First-principles data

Crystal; Case; Theory; Remark; Result
indium zinc oxide (amorphous, 2 In per 1 Zn); In atom (bonded to 6 O at 2.09 to 2.36 Å), pristine structure from quench run 8; HSE06 on r2SCAN geometries; "such values missed their lab check, which had only other elements; a learned potential made the glass"; quadrupole coupling C_Q of ¹¹⁵In -133 MHz
amorphous InGaZnO_x (In/Ga/Zn molar ratio 2/3/1); "In atom (bonded to 5 O; to 6 O without the defect; 2.15 Å from the defect) at an O vacancy (charge +2; the missing O was bonded to 4 In; nearest metals In at 2.2 Å, In at 2.4 Å, In at 2.6 Å, Ga at 2.7 Å and In at 2.8 Å)"; LAK on r2SCAN geometries; "such values missed their lab check, which had only other elements; a learned potential made the glass"; quadrupole coupling C_Q of ¹¹⁵In -316 MHz
amorphous InGaZnO_x (In/Ga/Zn molar ratio 3/2/1); In atom (bonded to 5 O at 2.09 to 2.17 Å), pristine structure from quench run 7; DFT (r2SCAN); "such values missed their lab check, which had only other elements; a learned potential made the glass"; "quadrupole coupling C_Q of ¹¹⁵In 290 MHz; field-gradient asymmetry η 0.11"
indium gallium oxide (amorphous, 1 In per 2 Ga); "In atom (bonded to 6 O; to 5 O without the defect; 3.48 Å from the defect) at an O vacancy (charge +2; the missing O was bonded to 2 In and 2 Ga; nearest metals In at 2.0 Å, Ga at 2.3 Å, Ga at 2.4 Å, In at 2.5 Å and In at 3.5 Å)"; DFT (r2SCAN); "such values missed their lab check, which had only other elements; a learned potential made the glass; the sign means little, as η is near 1"; "quadrupole coupling C_Q of ¹¹⁵In 167 MHz; field-gradient asymmetry η 0.99"
In2O3 in the amorphous phase; "In atom (bonded to 6 O; 3.96 Å from the defect) at interstitial H (charge +1; as a hydroxyl; nearest metals In at 2.6 Å, In at 2.7 Å, In at 2.8 Å, In at 2.9 Å and In at 2.9 Å)"; HSE06 on r2SCAN geometries; "such values missed their lab check, which had only other elements; a learned potential made the glass"; quadrupole coupling C_Q of ¹¹⁵In 224 MHz
amorphous InGaZnO_x (In/Ga/Zn molar ratio 3/1/2); "In atom (with a share of the trapped electrons; neighbours O at 2.12, 2.14, 2.30 and 2.37 Å; nearest metal In at 2.87 Å; 1.69 Å from the defect) at an O vacancy with one H 4.0 Å away (charge -1; as H on metal; the missing O was bonded to 2 In and 2 Zn; the metals nearest to the vacant site are In at 1.3 Å, In at 1.7 Å, In at 2.8 Å, Zn at 3.8 Å and Ga at 3.8 Å)"; DFT (r2SCAN); "such values missed their lab check, which had only other elements; a learned potential made the glass; metals trap two of the electrons, and in HSE06 such forms are almost never as stable as charge +1"; "quadrupole coupling C_Q of ¹¹⁵In 373 MHz; field-gradient asymmetry η 0.47"
amorphous InGaZnO_x (In/Ga/Zn molar ratio 5/1/6); "In atom (bonded to 6 O; 3.82 Å from the defect) at interstitial H (charge -1; as H on metal; nearest metals Zn at 1.6 Å, Zn at 1.9 Å, In at 2.0 Å, Zn at 2.2 Å and In at 3.4 Å)"; DFT (r2SCAN); "such values missed their lab check, which had only other elements; a learned potential made the glass; usually not the lowest form at this charge"; "quadrupole coupling C_Q of ¹¹⁵In -116 MHz; field-gradient asymmetry η 0.87"
amorphous InGaZnO_x (In/Ga/Zn molar ratio 10/1/1); "In atom (bonded to 5 O; 3.66 Å from the defect) at an O vacancy (charge +2; the missing O was bonded to 3 In and 1 Ga; nearest metals Ga at 2.0 Å, In at 2.3 Å, In at 2.4 Å, In at 2.9 Å and In at 3.5 Å)"; DFT (r2SCAN); "such values missed their lab check, which had only other elements; a learned potential made the glass; includes a lasting rearrangement of the glass"; "quadrupole coupling C_Q of ¹¹⁵In 223 MHz; field-gradient asymmetry η 0.49"
amorphous In-Zn oxide (In:Zn = 1:1); "In atom (bonded to 5 O; to 6 O without the defect; 3.79 Å from the defect) at an O vacancy (charge +2; the missing O was bonded to 1 In and 2 Zn; nearest metals Zn at 2.1 Å, Zn at 2.1 Å, In at 2.5 Å, In at 3.4 Å and Zn at 3.5 Å)"; DFT (r2SCAN); "such values missed their lab check, which had only other elements; a learned potential made the glass"; "quadrupole coupling C_Q of ¹¹⁵In 180 MHz; field-gradient asymmetry η 0.78"
amorphous InGaZnO_x (In/Ga/Zn molar ratio 2/1/3); "In atom (neighbours O at 2.10, 2.11, 2.15, 2.29 and 2.42 Å; H at 1.90 Å; nearest metal In at 3.15 Å; 1.9 Å from the defect) at an O vacancy holding two H (charge 0; as two H on metals; the missing O was bonded to 2 In and 2 Zn; nearest metals In at 2.2 Å, In at 2.2 Å, Zn at 2.4 Å, Zn at 3.1 Å and Zn at 3.1 Å)"; DFT (r2SCAN); "such values missed their lab check, which had only other elements; a learned potential made the glass; the sign means little, as η is near 1"; "quadrupole coupling C_Q of ¹¹⁵In -138 MHz; field-gradient asymmetry η 0.99"
indium gallium oxide (amorphous, 2 In per 1 Ga); "In atom (bonded to 5 O; to 6 O without the defect; 2.65 Å from the defect) at an O vacancy (charge +2; the missing O was bonded to 2 In and 1 Ga; nearest metals Ga at 2.6 Å, In at 2.6 Å, In at 2.8 Å, In at 3.2 Å and In at 3.4 Å)"; DFT (r2SCAN); "such values missed their lab check, which had only other elements; a learned potential made the glass; includes a lasting rearrangement of the glass"; "quadrupole coupling C_Q of ¹¹⁵In 265 MHz; field-gradient asymmetry η 0.67"
amorphous In-Zn oxide (In:Zn = 5:1); "In atom (bonded to 5 O; 2.31 Å from the defect) at an O vacancy (charge +2; the missing O was bonded to 3 In and 1 Zn; nearest metals In at 2.2 Å, In at 2.3 Å, Zn at 2.7 Å, In at 2.7 Å and In at 3.4 Å)"; LAK on r2SCAN geometries; "such values missed their lab check, which had only other elements; a learned potential made the glass"; quadrupole coupling C_Q of ¹¹⁵In 121 MHz
amorphous InGaZnO4 (cooled at 3 K/ps); In atom (bonded to 5 O at 2.05 to 2.37 Å), defect-free, quenched sample 6; HSE06 on r2SCAN geometries; "such values missed their lab check, which had only other elements; a learned potential made the glass"; quadrupole coupling C_Q of ¹¹⁵In -273 MHz
amorphous InGaZnO_x (In/Ga/Zn molar ratio 4/1/1); In atom (bonded to 6 O at 2.10 to 2.20 Å), pristine structure from quench run 5; DFT (r2SCAN); "such values missed their lab check, which had only other elements; a learned potential made the glass"; "quadrupole coupling C_Q of ¹¹⁵In 114 MHz; field-gradient asymmetry η 0.49"
amorphous InGaZnO_x (In/Ga/Zn molar ratio 5/1/3); "In atom (with a share of the trapped electrons; neighbours O at 2.16, 2.23, 2.24, 2.25 and 2.52 Å; nearest metal Zn at 2.75 Å; 2.0 Å from the defect) at an O vacancy (charge 0; the missing O was bonded to 3 In and 1 Zn; nearest metals Zn at 1.7 Å, In at 2.0 Å, In at 2.2 Å, In at 2.8 Å and Zn at 3.0 Å)"; LAK on r2SCAN geometries; "such values missed their lab check, which had only other elements; a learned potential made the glass; it may ionize in a larger cell; the sign means little, as η is near 1"; "quadrupole coupling C_Q of ¹¹⁵In -176 MHz; field-gradient asymmetry η 0.99"
amorphous InGaZnO_x (In/Ga/Zn molar ratio 2/1/1); In atom (bonded to 6 O at 2.14 to 2.33 Å), pristine structure from quench run 8; DFT (r2SCAN); "such values missed their lab check, which had only other elements; a learned potential made the glass"; "quadrupole coupling C_Q of ¹¹⁵In 211 MHz; field-gradient asymmetry η 0.60"
indium gallium oxide (amorphous, 1 In per 1 Ga); "In atom (with a share of the trapped electrons; neighbours O at 2.11, 2.12, 2.25 and 2.26 Å; nearest metal Ga at 2.67 Å; 3.15 Å from the defect) at interstitial H (charge -1; as a hydroxyl; nearest metals Ga at 2.3 Å, Ga at 2.5 Å, In at 2.5 Å, In at 3.2 Å and In at 3.2 Å)"; LAK on r2SCAN geometries; "such values missed their lab check, which had only other elements; a learned potential made the glass; metals trap two of the electrons, and in HSE06 such forms are almost never as stable as charge +1; includes a lasting rearrangement of the glass"; "quadrupole coupling C_Q of ¹¹⁵In 339 MHz; field-gradient asymmetry η 0.33"
amorphous InGaZnO_x (In/Ga/Zn molar ratio 3/1/1); "In atom (bonded to 5 O; 2.71 Å from the defect) at interstitial H (charge +1; as a hydroxyl; nearest metals In at 2.3 Å, In at 2.6 Å, In at 2.7 Å, In at 2.9 Å and In at 3.3 Å)"; LAK on r2SCAN geometries; "such values missed their lab check, which had only other elements; a learned potential made the glass; includes a lasting rearrangement of the glass"; quadrupole coupling C_Q of ¹¹⁵In -226 MHz
amorphous In-Ga-Zn oxide (In:Ga:Zn = 1:1:2); "In atom (with a share of the trapped electrons; neighbours O at 2.15, 2.15, 2.22 and 2.31 Å; H at 2.37 Å; nearest metal Ga at 2.74 Å; 2.03 Å from the defect) at an O vacancy holding one H (charge -1; as H on metal; the missing O was bonded to 1 In, 1 Ga and 2 Zn; nearest metals In at 2.0 Å, Zn at 2.0 Å, Zn at 2.1 Å, Ga at 2.2 Å and Zn at 3.4 Å)"; DFT (r2SCAN); "such values missed their lab check, which had only other elements; a learned potential made the glass; metals trap two of the electrons, and in HSE06 such forms are almost never as stable as charge +1"; "quadrupole coupling C_Q of ¹¹⁵In -223 MHz; field-gradient asymmetry η 0.20"
amorphous In-Ga-Zn oxide (In:Ga:Zn = 1:3:2); In atom (bonded to 5 O at 2.04 to 2.24 Å), defect-free, quenched sample 8; HSE06 on r2SCAN geometries; "such values missed their lab check, which had only other elements; a learned potential made the glass"; quadrupole coupling C_Q of ¹¹⁵In 269 MHz
indium gallium oxide (amorphous, 3 In per 1 Ga); "In atom (with a share of the trapped electrons; neighbours O at 2.15, 2.24, 2.29 and 2.29 Å; nearest metal In at 2.88 Å; 2.81 Å from the defect) at interstitial H (charge -1; as a hydroxyl; nearest metals In at 2.5 Å, Ga at 2.7 Å, In at 2.8 Å, In at 2.8 Å and In at 3.1 Å)"; HSE06 on r2SCAN geometries; "such values missed their lab check, which had only other elements; a learned potential made the glass; metals trap two of the electrons, and in HSE06 such forms are almost never as stable as charge +1"; "quadrupole coupling C_Q of ¹¹⁵In -365 MHz; field-gradient asymmetry η 0.54"
indium zinc oxide (amorphous, 1 In per 2 Zn); "In atom (bonded to 5 O; 2.98 Å from the defect) at an O vacancy holding one H (charge -1; as H on metal; the missing O was bonded to 5 Zn; nearest metals Zn at 1.8 Å, Zn at 1.9 Å, Zn at 2.1 Å, Zn at 2.2 Å and Zn at 2.3 Å)"; LAK on r2SCAN geometries; "such values missed their lab check, which had only other elements; a learned potential made the glass; it may ionize in a larger cell; metals trap two of the electrons, and in HSE06 such forms are almost never as stable as charge +1; the sign means little, as η is near 1"; quadrupole coupling C_Q of ¹¹⁵In -115 MHz
indium zinc oxide (amorphous, 1 In per 3 Zn); "In atom (bonded to 6 O and 1 H; to 6 O without the defect; 1.86 Å from the defect) at interstitial H (charge -1; as H on metal; nearest metals Zn at 1.7 Å, In at 1.9 Å, Zn at 2.2 Å, In at 2.5 Å and Zn at 2.9 Å)"; DFT (r2SCAN); "such values missed their lab check, which had only other elements; a learned potential made the glass; usually not the lowest form at this charge"; "quadrupole coupling C_Q of ¹¹⁵In 209 MHz; field-gradient asymmetry η 0.52"
amorphous In-Ga-Zn oxide (In:Ga:Zn = 2:1:2); "In atom (bonded to 6 O; 2.77 Å from the defect) at interstitial H (charge +1; as a hydroxyl; nearest metals Zn at 2.4 Å, In at 2.7 Å, In at 2.7 Å, In at 2.8 Å and Zn at 2.9 Å)"; LAK on r2SCAN geometries; "such values missed their lab check, which had only other elements; a learned potential made the glass"; quadrupole coupling C_Q of ¹¹⁵In -322 MHz